| crystal | space group | method | remark | energy of formation [eV per atom] |
|---|---|---|---|---|
| Ni<sub>2</sub>Cu<sub>4</sub>Al<sub>9</sub> | P-3m1, trigonal | MS-PBEl | doubtful: it includes the strain energy of another functional's geometry | -0.37 |
| NdBiTe | P4/nmm, tetragonal | DFT (PBEsol) | doubtful: the run may have ended in a false, metastable or unconverged electronic or spin state | -1.02 |
| ordered Hg<sub>0.5</sub>Mg<sub>0.5</sub>S | R3m, rhombohedral | AM05 | - | -0.78 |
| ZnFeCr<sub>3</sub>AlSe<sub>8</sub> | R3m, rhombohedral | r2SCAN meta-GGA | not the ground state | -0.79 |